Calculated properties

TASK on r²SCAN geometries gives InAs:Sn (F-43m, N_Sn = 5.6×10²⁰ cm⁻³, 3.12% of As sites) (neutral dopants in a periodic supercell, lattice constants fixed at the undoped r2SCAN+rVV10 values, without SOC) (remark: not checked against measurements; the mass is rough, as the band is strongly mixed) a band velocity relative to the undoped band's (corrected for the array's band folding, at the Fermi surface) of 1.

r²SCAN on r²SCAN+rVV10 geometries predicts that Se-site-doped 2H-WSe₂ (P63/mmc) with an atomic ratio Br/(Se + Br) of 2.08% (6.7×10²⁰ cm⁻³) (layered bulk, neutral dopants in a periodic supercell, undoped r2SCAN+rVV10 lattice parameters, without SOC) (remark: not checked against measurements) has a band velocity relative to the undoped band's (corrected for the array's band folding, at the Fermi surface) of 0.88, a spectral weight kept by the unfolded band (at the Fermi surface) of 72 %, a share of the band on Br (at the Fermi surface) of 2.5 % and a share of the band on the replaced atom before doping (at the Fermi surface) of 0.5 %.

TASK on r²SCAN geometries predicts that GaP (F-43m) with Sn on 3.12% of the Ga sites (7.7×10²⁰ cm⁻³) (periodic array of neutral dopants, at the undoped r2SCAN lattice, no spin-orbit coupling) (remark: not checked against measurements) has a band velocity relative to the undoped band's (corrected for the array's band folding, at the Fermi surface) of 0.89, a spectral weight kept by the unfolded band (at the Fermi surface) of 70 %, a share of the band on Sn (at the Fermi surface) of 12 % and a share of the band on the replaced atom before doping (at the Fermi surface) of 1.9 %.

LAK on r²SCAN geometries predicts that cubic SrTiO₃ (Pm-3m) with F/(F+O) = 2.08% (1.0×10²¹ cm⁻³) (periodically repeated neutral dopants, lattice constants fixed at the undoped r2SCAN values, no SOC) (remark: not checked against measurements; forms that distort the whole host were lower) has a band velocity relative to the undoped band's (corrected for the array's band folding, at the Fermi surface) of 0.97, a spectral weight kept by the unfolded band (at the Fermi surface) of 98 %, a share of the band on F (at the Fermi surface) of 0.0 % and a share of the band on the replaced atom before doping (at the Fermi surface) of 0.0 %.

LAK on r²SCAN geometries predicts that MgZnO₂ (Pmc21) with 6.25% of the Mg sites occupied by Mo (1.3×10²¹ cm⁻³) (ordered alloy, periodic array of neutral dopants, at the undoped r2SCAN lattice, site symmetry 1, no spin-orbit coupling) (remark: not checked against measurements; another form is close in energy, and other methods may prefer it) has a band velocity relative to the undoped band's (corrected for the array's band folding, at the Fermi surface) of 0.89, a spectral weight kept by the unfolded band (at the Fermi surface) of 87 %, a share of the band on Mo (at the Fermi surface) of 10 % and a share of the band on the replaced atom before doping (at the Fermi surface) of 0.6 %.

HSE06 on r²SCAN geometries predicts that InSb:P (F-43m, N_P = 4.5×10²⁰ cm⁻³, 3.12% of Sb sites) (neutral dopants in a periodic supercell, lattice constants fixed at the undoped r2SCAN+rVV10 values, without SOC) (remark: not checked against measurements) has a band velocity relative to the undoped band's (corrected for the array's band folding, conduction band, at the level that one electron per dopant would reach) of 0.98, a spectral weight kept by the unfolded band (conduction band, at the level that one electron per dopant would reach) of 98 %, a share of the band on P (conduction band, at the level that one electron per dopant would reach) of 2.6 % and a share of the band on the replaced atom before doping (conduction band, at the level that one electron per dopant would reach) of 1.5 %.

LAK on r²SCAN geometries predicts that InGaZnO₄ (space group R3m) with 4% Hf substitution on the Zn sublattice (4.9×10²⁰ cm⁻³) (crystalline, Ga and Zn in distinct layers, ordered neutral dopants, lattice constants fixed at pristine r2SCAN values, SOC neglected) (remark: not checked against measurements) has a band velocity relative to the undoped band's (corrected for the array's band folding, at the Fermi surface) of 1, a spectral weight kept by the unfolded band (at the Fermi surface) of 98 %, a share of the band on Hf (at the Fermi surface) of 0.3 % and a share of the band on the replaced atom before doping (at the Fermi surface) of 0.3 %.

LAK on r²SCAN geometries gives Y-substituted β-Ga₂O₃ (C2/m, Y on Ga sites, Y/(Y+Ga) = 8.33 at.%, 3.2×10²¹ cm⁻³) (periodically repeated neutral dopants, site with 6 O neighbors, r2SCAN lattice constants of the pristine host, no SOC) (remark: not checked against measurements) a band velocity relative to the undoped band's (corrected for the array's band folding, conduction band, at the level that one electron per dopant would reach) of 0.99, a spectral weight kept by the unfolded band (conduction band, at the level that one electron per dopant would reach) of 87 %, a share of the band on Y (conduction band, at the level that one electron per dopant would reach) of 2.4 % and a share of the band on the replaced atom before doping (conduction band, at the level that one electron per dopant would reach) of 4.0 %.

DFT (r2SCAN) predicts that InGaZnO₄ (R3m) containing 3.1×10²¹ cm⁻³ of Ti_Zn defects (25% of Zn sites) (Ga and Zn ordered into separate layers, periodic C1h impurity centers in the neutral charge state, lattice vectors from r2SCAN before doping, SOC off) (remark: not checked against measurements; another form is close in energy, and other methods may prefer it) has a band velocity relative to the undoped band's (corrected for the array's band folding, at the Fermi surface) of 0.99, a spectral weight kept by the unfolded band (at the Fermi surface) of 93 %, a share of the band on Ti (at the Fermi surface) of 3.4 % and a share of the band on the replaced atom before doping (at the Fermi surface) of 1.9 %.

LAK on r²SCAN geometries gives AlP:Se (F-43m, N_Se = 3.8×10²⁰ cm⁻³, 1.56% of P sites) (periodically repeated neutral dopants, lattice constants fixed at the undoped r2SCAN values, no SOC) (remark: not checked against measurements) a band velocity relative to the undoped band's (corrected for the array's band folding, at the Fermi surface) of 1.01, a spectral weight kept by the unfolded band (at the Fermi surface) of 94 %, a share of the band on Se (at the Fermi surface) of 1.8 % and a share of the band on the replaced atom before doping (at the Fermi surface) of 0.7 %.

LAK on r²SCAN geometries gives InGaZnO₄ (space group R3m) with 6.25% Tl substitution on the Ga sublattice (7.7×10²⁰ cm⁻³) (crystalline, Ga and Zn in distinct layers, ordered neutral dopants, lattice constants fixed at pristine r2SCAN values, SOC neglected) (remark: not checked against measurements) a band velocity relative to the undoped band's (corrected for the array's band folding, conduction band, at the level that one electron per dopant would reach) of 0.96, a spectral weight kept by the unfolded band (conduction band, at the level that one electron per dopant would reach) of 80 %, a share of the band on Tl (conduction band, at the level that one electron per dopant would reach) of 13 % and a share of the band on the replaced atom before doping (conduction band, at the level that one electron per dopant would reach) of 1.0 %.

DFT (r2SCAN) gives 3C-SiC (F-43m) with Be on 6.25% of the Si sites (3.0×10²¹ cm⁻³) (periodic array of neutral dopants, at the undoped r2SCAN lattice, site symmetry -43m, no spin-orbit coupling) (remark: not checked against measurements; another form is close in energy, and other methods may prefer it; the band is ill-defined at some k-points; the mass is rough, as the band is strongly mixed) a band velocity relative to the undoped band's (corrected for the array's band folding, at the Fermi surface) of 0.92.

DFT (r2SCAN) predicts that the F-43m phase of AlSb with S-for-Sb substitution at 6.25% of the Sb positions (doping level 1.1×10²¹ cm⁻³) (neutral dopants in a periodic supercell, lattice constants fixed at the undoped r2SCAN+rVV10 values, without SOC) (remark: not checked against measurements; its carriers are neither clearly free nor bound) has a band velocity relative to the undoped band's (corrected for the array's band folding, conduction band, at the level that one electron per dopant would reach) of 0.87, a spectral weight kept by the unfolded band (conduction band, at the level that one electron per dopant would reach) of 56 %, a share of the band on S (conduction band, at the level that one electron per dopant would reach) of 8.0 % and a share of the band on the replaced atom before doping (conduction band, at the level that one electron per dopant would reach) of 3.4 %.

TASK on r²SCAN geometries gives AlAs (F-43m) with Sn on 3.12% of the Al sites (6.8×10²⁰ cm⁻³) (periodic array of neutral dopants, at the undoped r2SCAN lattice, no spin-orbit coupling) (remark: not checked against measurements; dopant states pin the Fermi level, so the carrier count is an estimate) a band velocity relative to the undoped band's (corrected for the array's band folding, conduction band, at the level that 0.5 electrons per dopant would reach) of 0.88, a spectral weight kept by the unfolded band (conduction band, at the level that 0.5 electrons per dopant would reach) of 81 %, a share of the band on Sn (conduction band, at the level that 0.5 electrons per dopant would reach) of 13 % and a share of the band on the replaced atom before doping (conduction band, at the level that 0.5 electrons per dopant would reach) of 1.7 %.

DFT (r2SCAN) predicts that InSb:Se (F-43m, N_Se = 2.3×10²⁰ cm⁻³, 1.56% of Sb sites) (neutral dopants in a periodic supercell, lattice constants fixed at the undoped r2SCAN+rVV10 values, without SOC) (remark: not checked against measurements; the band is ill-defined at some k-points) has a band velocity relative to the undoped band's (corrected for the array's band folding, at the Fermi surface) of 0.99, a spectral weight kept by the unfolded band (at the Fermi surface) of 95 %, a share of the band on Se (at the Fermi surface) of 1.2 % and a share of the band on the replaced atom before doping (at the Fermi surface) of 0.7 %.

TASK on r²SCAN geometries predicts that Si₃Ge (P-4m2) doped with 3.8×10²⁰ cm⁻³ phosphorus (1.04% of the Si sites) (ordered alloy, periodic array of neutral dopants, site next to 4 Si, undoped r2SCAN lattice, site symmetry -42m, no SOC) (remark: not checked against measurements; another form is close in energy, and other methods may prefer it) has a band velocity relative to the undoped band's (corrected for the array's band folding, at the Fermi surface) of 1.01, a spectral weight kept by the unfolded band (at the Fermi surface) of 99 %, a share of the band on P (at the Fermi surface) of 1.0 % and a share of the band on the replaced atom before doping (at the Fermi surface) of 0.3 %.

HSE06 on r²SCAN geometries predicts that Si3Ge (P-4m2) with Zn on 6.25% of the Ge sites (7.5×10²⁰ cm⁻³) (ordered alloy, periodic array of neutral dopants, at the undoped r2SCAN lattice, no spin-orbit coupling) (remark: not checked against measurements; the band is ill-defined at some k-points) has a band velocity relative to the undoped band's (corrected for the array's band folding, at the Fermi surface) of 0.95, a spectral weight kept by the unfolded band (at the Fermi surface) of 70 %, a share of the band on Zn (at the Fermi surface) of 8.7 % and a share of the band on the replaced atom before doping (at the Fermi surface) of 2.1 %.

LAK on r²SCAN geometries predicts that GaP (F-43m) with Se on 3.12% of the P sites (7.7×10²⁰ cm⁻³) (periodic array of neutral dopants, at the undoped r2SCAN lattice, no spin-orbit coupling) (remark: not checked against measurements) has a band velocity relative to the undoped band's (corrected for the array's band folding, at the Fermi surface) of 1, a spectral weight kept by the unfolded band (at the Fermi surface) of 85 %, a share of the band on Se (at the Fermi surface) of 3.0 % and a share of the band on the replaced atom before doping (at the Fermi surface) of 1.2 %.

HSE06 on r²SCAN geometries predicts that MgZnO₂ (Pmc21) with 6.25% of the Zn sites occupied by In (1.3×10²¹ cm⁻³) (periodically doped ordered alloy, neutral impurities, r2SCAN cell parameters from before doping, excluding SOC) (remark: not checked against measurements) has a band velocity relative to the undoped band's (corrected for the array's band folding, at the Fermi surface) of 1.01, a spectral weight kept by the unfolded band (at the Fermi surface) of 80 %, a share of the band on In (at the Fermi surface) of 18 % and a share of the band on the replaced atom before doping (at the Fermi surface) of 1.9 %.

DFT (r2SCAN) predicts that InGaZnO₄ (R3m) containing 1.4×10²¹ cm⁻³ of La_In defects (11.1% of In sites) (crystalline, Ga and Zn in distinct layers, ordered neutral dopants, lattice constants fixed at pristine r2SCAN values, SOC neglected) (remark: not checked against measurements) has a band velocity relative to the undoped band's (corrected for the array's band folding, conduction band, at the level that one electron per dopant would reach) of 1.01, a spectral weight kept by the unfolded band (conduction band, at the level that one electron per dopant would reach) of 94 %, a share of the band on La (conduction band, at the level that one electron per dopant would reach) of 0.4 % and a share of the band on the replaced atom before doping (conduction band, at the level that one electron per dopant would reach) of 3.0 %.

DFT (r2SCAN) predicts that hexagonal SiC (4H, P6₃mc) containing 7.6×10²⁰ Mg atoms/cm³ in place of 1.56% of the Si atoms (charge-neutral periodic doping, quasicubic site bonded to 4 carbon atoms, cell fixed to the undoped r2SCAN lattice, dopant site symmetry 3m, no spin-orbit interaction) (remark: not checked against measurements; another form is close in energy, and other methods may prefer it) has a band velocity relative to the undoped band's (corrected for the array's band folding, valence band, at the level that one hole per dopant would reach) of 0.90, a spectral weight kept by the unfolded band (valence band, at the level that one hole per dopant would reach) of 74 %, a share of the band on Mg (valence band, at the level that one hole per dopant would reach) of 0.8 % and a share of the band on the replaced atom before doping (valence band, at the level that one hole per dopant would reach) of 0.4 %.

HSE06 on r²SCAN geometries gives thallium-doped diamond (Fd-3m, 1.56% of C sites substituted, 2.8×10²¹ cm⁻³) (periodically repeated neutral dopants, lattice constants fixed at the undoped r2SCAN values, no SOC) (remark: not checked against measurements) a band velocity relative to the undoped band's (corrected for the array's band folding, valence band, at the level that one hole per dopant would reach) of 0.79, a spectral weight kept by the unfolded band (valence band, at the level that one hole per dopant would reach) of 62 %, a share of the band on Tl (valence band, at the level that one hole per dopant would reach) of 2.7 % and a share of the band on the replaced atom before doping (valence band, at the level that one hole per dopant would reach) of 1.6 %.

r²SCAN on r²SCAN+rVV10 geometries gives 2H-MoTe2 (P63/mmc) with V on 4.17% of the Mo sites (5.4×10²⁰ cm⁻³) (bulk layered crystal, periodic array of neutral dopants, at the undoped r2SCAN+rVV10 lattice, no spin-orbit coupling) (remark: not checked against measurements) a band velocity relative to the undoped band's (corrected for the array's band folding, at the Fermi surface) of 0.85, a spectral weight kept by the unfolded band (at the Fermi surface) of 72 %, a share of the band on V (at the Fermi surface) of 10 % and a share of the band on the replaced atom before doping (at the Fermi surface) of 2.9 %.

HSE06 on r²SCAN geometries predicts that InSb:S (F-43m, N_S = 4.5×10²⁰ cm⁻³, 3.12% of Sb sites) (neutral dopants in a periodic supercell, lattice constants fixed at the undoped r2SCAN+rVV10 values, without SOC) (remark: not checked against measurements) has a band velocity relative to the undoped band's (corrected for the array's band folding, at the Fermi surface) of 0.99, a spectral weight kept by the unfolded band (at the Fermi surface) of 90 %, a share of the band on S (at the Fermi surface) of 3.7 % and a share of the band on the replaced atom before doping (at the Fermi surface) of 1.5 %.